Sn<sub>2</sub>PbSe<sub>3</sub> (Immm, No. 71), (001) plane strained biaxially by +1.5% / HSE06 / ΔE vs. the undeformed cell: 2.735 meV atom⁻¹ / mean biaxial stress (tension positive): 1.385 GPa